[GGA-PBEsol] BeZnCd4Te6 [Cm] (remark: doubtful): ε(0) = 11.1
[GGA-PBEsol] Mg2CdZnO4 [P-42m]: ε(0) = 8.0
[GGA-PBEsol] Ca2BiSbO6 [R3]: ε(0) = 18.8
[r2SCAN+D3(BJ)-ATM] B8 magnesium telluride, biaxially strained by +0.5% in the (0001) plane: ε(0) = 17.7 [expt.: unstrained MgTe (β, wurtzite, P63mc): static permittivity = 6.1]
[GGA-PBEsol] AlAsCdS [R3m] (remark: doubtful): ε(0) = 10.8
[DFT-LDA] CaSnF6 [P312], at 4 GPa: ε(0) = 6.9
[r²SCAN] BaHBrCl [Pm], +1% biaxial strain in the (001) plane, other dimensions held: ε(0) = 8.6
[r²SCAN] BaO5Sr4 [I4/mmm]: ε(0) = 26.5
[GGA-PBEsol] Se3Sr4Te [R-3m]: ε(0) = 11.6
[GGA-PBEsol] zirconium silicate (ZrSiO4) [I41/amd], biaxially strained by +4.5% in the (110) plane: ε(0) = 15.5 [expt.: unstrained ZrSiO4 (zircon, I41/amd): static permittivity = 12 (ceramic, approximate value)]
[r²SCAN] B2BaCdO5 [C2]: ε(0) = 9.3
[r²SCAN] CdF4Mg [I41md]: ε(0) = 6.7
[GGA-PBEsol] InKP2S6 [Imm2]: ε(0) = 16.1
[r2SCAN+D3(BJ)] Ga3BP3Bi [Amm2] (remark: doubtful): ε(0) = 13.6
[GGA-PBEsol] Br2Cl4InLiRb2 [P-1]: ε(0) = 9.2
[GGA-PBEsol] GaIn5P6 [C222] (remark: doubtful): ε(0) = 14.2